Simulation summary

compound	symmetry	functional	remark	result
hexagonal Al2SeTe	P-6m2, no. 187	r²SCAN+D3(BJ)	-	theoretical direct band gap 1.716 eV
K2CrH5	P4/mmm	r²SCAN+SOC	not the ground state	maximum local spin moment 2.983 μB; highest atom-resolved orbital moment m_L in absolute value 0.012 μB